[r2SCAN on r2SCAN+rVV10 geometries] pristine NiSi(010) in the Pnma setting with b as the smallest lattice parameter, intact adsorbed thiophene, adsorbed at a surface density of 0.89 × 10¹⁴ per cm² (remark: the thin slab distorts; the surface is metastable, as it has a lower form): Φ (with adsorbate) = 3.99 eV
[r2SCAN on r2SCAN+rVV10 geometries] Ru(0001) with 1 ML of H in fcc sites, reacted hexafluorobutadiene (turned into C4HF6 (with H from the slab, on Ru)), adsorbed at a surface density of 0.99 × 10¹⁴ per cm² (remark: other products may be lower): Φ (with adsorbate) = 5.29 eV
[r2SCAN on r2SCAN+rVV10 geometries] bare TiN(100) surface, intact adsorbed AsH3, adsorbed at a surface density of 0.86 × 10¹⁴ per cm²: Φ (with adsorbate) = 2.50 eV
[r2SCAN on r2SCAN+rVV10 geometries] bare RuAl(110), reacted AsH3 (split into AsH (on Al and Ru) and 2 × H (on Ru)), coverage 1.00 per nm² (remark: other products may be lower): Φ (with adsorbate) = 4.79 eV
[r2SCAN on r2SCAN+rVV10 geometries] pristine Ir(111), intact adsorbed Ti(NMe2)4, adsorbed at a surface density of 0.98 × 10¹⁴ per cm²: Φ (with adsorbate) = 3.40 eV
[r2SCAN on r2SCAN+rVV10 geometries] pristine Rh(111), intact adsorbed benzene, adsorbed at a surface density of 1.01 × 10¹⁴ per cm²: Φ (with adsorbate) = 4.13 eV
[r2SCAN on r2SCAN+rVV10 geometries] Mo(110), with half a layer of O in threefold hollows (2×1), reacted RuO4 (split into O3Ru (on Mo) and O (on Mo)), coverage 0.89 per nm² (remark: other products may be lower): Φ (with adsorbate) = 5.68 eV
[r2SCAN on r2SCAN+rVV10 geometries] pristine W(110), reacted F2 (split into 2 × F (on W)), adsorbed at a surface density of 0.88 × 10¹⁴ per cm² (remark: other products may be lower): Φ (with adsorbate) = 4.96 eV
[r2SCAN on r2SCAN+rVV10 geometries] bare Cu(111), reacted I2 (split into 2 × I (on Cu)), coverage 1.14 per nm² (remark: other products may be lower): Φ (with adsorbate) = 4.71 eV
[r2SCAN on r2SCAN+rVV10 geometries] bare NiAl(110), intact adsorbed Si(OEt)4, coverage 1.08 per nm² (remark: partly dissociated, with a bond stretched by over 18%): Φ (with adsorbate) = 3.40 eV